Compound; Space group; Case; Functional; Remark; m_e* [m_e]
ordered Mg₀.₁₂₅Hg₀.₂₅Zn₀.₆₂₅Te; P3m1; -; PBE; doubtful: the gap is so narrow that the bands may be inverted; 0.04
Li2TeO4; Cmcm; -; PBEsol; -; 0.53
Janus SnSSe; P3m1; +1% biaxial strain in the (0001) plane, other dimensions held; PBE+D3(BJ); -; 0.32
AsAuO₇P₂; C2; -; PBEsol; -; 1.46
Hf₂KO₆Ti; Amm2; -; SCAN; doubtful; 6.38
ordered Mg₀.₅Cd₀.₅WO₄; P2; uniaxial strain ε = +1.2% along [001]; MS2; -; 2.87
Ba3ZrHf2O9; P4/mmm; +1% biaxial strain in the (001) plane; PBE; -; 0.51
Al₃AsPSb; Cm; -; PBE+D4; -; 0.33
BBe₂F₂KO₃; R32; at p = 20 GPa; r2SCAN; -; 3.29
Cu₂MgO₄; I4₁/a; at p = 3 GPa; WC; -; 2.00
ordered In₀.₅Al₀.₅Sb; P4̄m2; -; PBE+D3(BJ); -; 0.04
Ag2PbGeO4; Ama2; -; mBJ; -; 0.92
NaLiH2; P4/mmm; -2% biaxial strain in the (001) plane; PBEsol; -; 0.44
monoclinic aluminum niobate; -; +1% axial strain along [100] at fixed cross-section; PBE; doubtful; 1.45
Hg₃O₁₄Pb₃Sb₂W; P321; -; PBE; doubtful; 0.97
ordered BaZr₀.₅Hf₀.₅O₃; P4/mmm; -; PBE; -; 0.52